With HSE06 hybrid DFT, we obtain for a Ni interstitial in AlSb (space group #216) (remark: a lower state may be missing; this method missed its lab check on levels) an emission width at 300 K (electron capture at charge +1) of 0.26 eV.
Calculations on MoO₂Br on O-precovered Mo(110) (10.7 O/nm²) (A = 1.12 nm²) with optB88-vdW//rev-vdW-DF2 (remark: the same calculation in rev-vdW-DF2 missed its lab check on clean surfaces; the layer rearranges into a higher form than its reference, and a lower one may exist; an adsorbed state may be short-lived; the layer has a lower arrangement that the search missed) yield a change in adsorption energy from the clean surface (positive if weaker) of 1.70 eV.
Calculations on the gas-phase dissociation SiMe3(SMe) → SiMe2(SMe) + CH3 with r2SCAN-D4//ωB97X-D3(BJ) (remark: not checked against measurements) yield a bond dissociation energy at 0 K of 3.52 eV.
With r2SCAN meta-GGA, we obtain for an O atom (bonded to 1 Ga and 3 Zn; 3.46 Å from the defect) at interstitial H (charge -1; as a hydroxyl; nearest metals Ga at 2.5 Å, Ga at 2.5 Å, Zn at 2.5 Å, Zn at 2.6 Å and Zn at 2.8 Å) in amorphous Ga-Zn mixed oxide with a molar Ga-to-Zn ratio of 1:1 (remark: such values missed their lab check; a learned potential made the glass; metals trap two of the electrons, and in HSE06 such forms are almost never as stable as charge +1) a quadrupole coupling C_Q of ¹⁷O of 2.64 MHz and a field-gradient asymmetry η of 0.57.